Computed values

formula; space group; case; method; remark; result
gas-phase protolysis IrCp(CO)2 + HCl → IrCl(CO)2 + CpH; -; -; PBE0-D3(BJ)//ωB97X-D3(BJ); the same calculation in ωB97M-V missed its lab check on transition metals' reaction enthalpies; molar reaction enthalpy Δ_rH at T = 298 K 96.7 kJ mol⁻¹
gas-phase reaction MnI(CO)5 → MnI(CO)4 + CO; -; -; CCSD(T)//PBE0-D3(BJ); -; BDE_298 129.7 kJ mol⁻¹
cubic CdS; F-43m, No. 216; Sn_{Cd}, growth conditions chosen to minimise the dopant's formation energy, chemical potentials of -0.47 eV (Sn) and -1.11 eV (Cd) referenced to the elements; r²SCAN with HSE06 band edges; not checked against measurements; "energy of formation for net charge +2 with the electron chemical potential at the VBM -1.90 eV; energy of formation for net charge 0 with the electron chemical potential at the VBM 1.02 eV"
bare Mo(110) slab; -; "MoCl5 adsorbed on a full inhibitor layer of 1-octanethiol (bound by OctSH → C8H17S* + ½ H2; 5.9 per nm²), less one molecule per cell,, surface cell area 1.54 nm²"; transition-state theory on optB88-vdW//r²SCAN+rVV10; "not checked against measurements; each molecule is taken to wait as the bound ion; it binds more strongly between the inhibitors; the adsorbed precursor is ionized, so this holds only at about one per cell; the reference layer relaxed to a lower form; with estimated vibrations"; "Arrhenius activation energy of molecular desorption at 400 °C 1.29 eV; log10 k_des (k_des in s⁻¹) for desorption of the intact molecule at 250 °C 4.4; log10 k_des (k_des in s⁻¹) for desorption of the intact molecule at 400 °C 7.2; log10 k_des (k_des in s⁻¹) for desorption of the intact molecule at 550 °C 8.9"
amorphous SiO2 surface with an OH density of 4.1 nm⁻²; -; tricarbonyl(1,3-cyclohexadiene)ruthenium adsorbed, surface cell area 1.45 nm²; ωB97M-V//r²SCAN+rVV10; "not checked against measurements; one patch of a glass that a learned potential made; the slab has a lower form"; non-dissociative adsorption energy (negative if bound) -0.96 eV
A15 Nb3Te; -; r2SCAN-relaxed structure; HSE06 + Boltzmann transport with a constant mean free path; the same calculation in r2SCAN missed its lab check; "apparent carrier conc. n_Hall at 295 K (from magnitude of avg. R_H) 1.97 ×10²² cm⁻³; Hall mobility μ_H at 295 K per nanometer of mean free path 2.39 cm²/(V s)"
gas-phase reaction AuCl(NMe3) → AuCl + NMe3; -; -; r²SCAN-D4//PBE0-D3(BJ); this method missed its lab check; BDE_298 213.9 kJ mol⁻¹
MeOH adsorbed on fluorinated monoclinic HfO2(-111), with 18.3 F per nm²; -; molecularly adsorbed at 0.76 per nm²; rev-vdW-DF2//r²SCAN+rVV10; "not checked against measurements; the surface is metastable, as it has a lower form; a bond of the surface opens"; adsorption energy (negative if bound) -1.13 eV
porous organosilicate glass (SiCOH) with two methyl groups to three Si; -; -; r²SCAN on r²SCAN+rVV10 cells; the glass is a bond-switching model; "static dielectric constant 2.59; electronic dielectric constant 1.85"
Cr_Mo with an adjacent S vacancy in freestanding single-layer 2H-MoS2; -; -; HSE06 hybrid DFT; "may be a broken-symmetry spin state; such sites, shapes and spins missed their lab check"; "spin magnetic moment per supercell, charge state +1 1 Bohr magnetons; spin magnetic moment per supercell, charge state -1 1 Bohr magnetons"
CH3F(a) → CH3(a) + F(a) on the Si-terminated (111) face of TiSi2, Strukturbericht C54; -; -; optB88-vdW//rev-vdW-DF2; not checked against measurements; reaction energy relative to isolated adsorbed species, without coadsorbate interactions -1.76 eV
CCHO* → CCO* + H* on Ru(10-11); -; -; r²SCAN+rVV10//rev-vdW-DF2; the same calculation in rev-vdW-DF2 missed its lab check; activation energy from the adsorbed reactant 0.71 eV
dissociation step *CH3CH → *CH3 + *CH on the (111) facet of Rh; -; -; rev-vdW-DF2; not checked against measurements; reaction energy relative to isolated adsorbed species, without coadsorbate interactions -0.18 eV
hydrogen-terminated silicon (111) with one Si-H bond per top-layer atom; -; etch step (*Si)3Si• + FNO(g) → (*Si)3SiF + NO(g) (the dangling bond taking F from FNO), cell area 1.15 nm²; r²SCAN+rVV10; "this method missed its lab check on barriers; no saddle was found; other bonds change too; semilocal DFT tends to lower or remove radicals' barriers"; largest forward energy span between any two states of the reaction profile, including desorption 0.66 eV
slab model of the tetragonal HfO2 (101) surface (P42/nmc, free-standing, 6 cation layers); -; indexed on a 3.6 × 3.6 × 5.2 Å cell, bare, doped with 1 Ta for Hf and 1 N for O per 45 Å² cell, dopants in the second cation layer; r²SCAN on r²SCAN+rVV10 geometries; "not checked against measurements; includes the doped film's leaving its phase"; "solution energy (taking up monoclinic TaON and giving off monoclinic HfO2) -0.538 eV per Ta; E_vac offset change vs. undoped film (dopant-side face − far face) -2.61 eV"
wurtzite AlN co-doped with Li (2.08% of cation sites) and Hf (4.17% of cation sites); -; zero stress, one Al45Hf2LiN48 special quasirandom structure (SQS); DFT (PBEsol); not checked against measurements; "a-axis lattice constant 3.138 angstrom; unit-cell edge c 4.989 angstrom"